DFT-HSE06 gives C on O's site next to N on O's site in monoclinic HfO2 (space group P21/c) (charge 0, spin 1/2, on the O site with 4 Hf at a mean 2.20 Å and the O site with 3 Hf at a mean 2.08 Å, about C1 symmetry, nucleus: O with 3 Hf at 2.02 to 2.14 Å, 2.92 Å from the atom with the most spin) (remark: this charge is never the stable one; the sign means little, as η is near 1) an e²qQ/h for ¹⁷O of -0.59 MHz and a η<sub>EFG</sub> of 0.94. r²SCAN on HSE06 geometries predicts that chromium at the gallium position in ZnGaInO<sub>4</sub> (space group P2/m, #10) (Ga and Zn ordered in rows, charge +2, spin 1/2, about Cs symmetry, nucleus: O with 1 Cr at 1.76 Å, 1 Ga at 2.02 Å and 1 Zn at 2.12 Å, 1.76 Å from the atom with the most spin, mean of 2 alike) has an e²qQ/h for ¹⁷O of 5.61 MHz and an atomic spin population (Voronoi partitioning) of 0.031 electrons. r²SCAN on HSE06 geometries predicts that a pair made of an oxygen vacancy and germanium at the silicon position in quartz (SiO<sub>2</sub>) (space group P3<sub>2</sub>21, #154) (charge -1, spin 1/2, about C1 symmetry, nucleus: O with 2 Si at 1.60 to 1.64 Å, 3.71 Å from the atom with the most spin) (remark: a lower, rearranged state exists) has an e²qQ/h for ¹⁷O of -4.45 MHz and an atomic spin population (Voronoi partitioning) of 0.065 electrons. r²SCAN on HSE06 geometries gives a pair made of interstitial hydrogen and a magnesium vacancy in rock salt MgO (charge 0, spin 1/2, about C4v symmetry, nucleus: O with 5 Mg at 2.14 to 2.23 Å, with the most spin) (remark: HSE06, which gave the structure, may spread the hole too far) an e²qQ/h for ¹⁷O of -11.0 MHz and an atomic spin population (Voronoi partitioning) of 0.600 electrons. r²SCAN on HSE06 geometries predicts that a pair made of an aluminum vacancy and nitrogen at the oxygen position in alpha-Al<sub>2</sub>O<sub>3</sub> (charge -3, spin 1/2, about C1 symmetry, nucleus: O with 3 Al at 1.76 to 1.85 Å, 2.7 Å from the atom with the most spin) has an e²qQ/h for ¹⁷O of 3.28 MHz and an atomic spin population (Voronoi partitioning) of 0.017 electrons. r²SCAN on HSE06 geometries predicts that an oxygen vacancy in sinoite (Si<sub>2</sub>N<sub>2</sub>O) (charge +1, spin 1/2, about Cs symmetry, nucleus: O with 2 Si at 1.62 to 1.63 Å, 4.13 Å from the atom with the most spin, mean of 2 alike) (remark: this charge is never the stable one) has an e²qQ/h for ¹⁷O of -5.22 MHz and an atomic spin population (Voronoi partitioning) of 0.004 electrons. DD-PBE0 on HSE06 geometries gives tungsten at the titanium position in rutile TiO<sub>2</sub> (charge +1, spin 1/2, about D2h symmetry, nucleus: O with 3 Ti at 1.94 to 1.97 Å, 4.62 Å from the atom with the most spin, mean of 4 alike) (remark: the sign means little, as η is near 1) an e²qQ/h for ¹⁷O of 1.37 MHz. r²SCAN on HSE06 geometries gives Co on Zn's site in wurtzite ZnO (space group P63mc) (charge +1, spin 2, about Cs symmetry, nucleus: O with 4 Zn at 1.96 to 2.00 Å, 3.2 Å from the atom with the most spin) an e²qQ/h for ¹⁷O of 0.25 MHz and an atomic spin population (Voronoi partitioning) of -0.001 electrons. r²SCAN on HSE06 geometries predicts that antimony at the hafnium position in ordered Hf<sub>0.5</sub>Zr<sub>0.5</sub>O<sub>2</sub> (space group Pc, #7) (polar orthorhombic phase, Hf and Zr in alternate (001) planes, charge -2, spin 1/2, about C1 symmetry, nucleus: O with 1 Hf at 2.01 Å and 2 Zr at 2.08 to 2.17 Å, 2.17 Å from the atom with the most spin) (remark: this charge is never the stable one; a lower, rearranged state exists) has an e²qQ/h for ¹⁷O of 0.52 MHz and an atomic spin population (Voronoi partitioning) of 0.065 electrons. r²SCAN on HSE06 geometries gives N on O's site in HfSiO4 (space group I41/amd) (charge 0, spin 1/2, about Cs symmetry, nucleus: O with 1 Si at 1.63 Å and 2 Hf at 2.11 to 2.28 Å, 2.82 Å from the atom with the most spin, mean of 2 alike) (remark: the sign means little, as η is near 1) an e²qQ/h for ¹⁷O of 2.52 MHz. r²SCAN on HSE06 geometries predicts that an oxygen vacancy in rutile GeO<sub>2</sub> (charge +1, spin 1/2, about C2v symmetry, nucleus: O with 3 Ge at 1.88 to 1.90 Å, 1.9 Å from the atom with the most spin, mean of 4 alike) (remark: this charge is never the stable one) has an e²qQ/h for ¹⁷O of 7.86 MHz and an atomic spin population (Voronoi partitioning) of 0.038 electrons. r²SCAN on HSE06 geometries gives titanium at the zirconium position in m-ZrO<sub>2</sub> (charge +1, spin 1/2, about C1 symmetry, nucleus: O with 3 Zr at 2.04 to 2.17 Å, 2.77 Å from the atom with the most spin) (remark: a lower, rearranged state exists) an e²qQ/h for ¹⁷O of 0.95 MHz and an atomic spin population (Voronoi partitioning) of 0.047 electrons.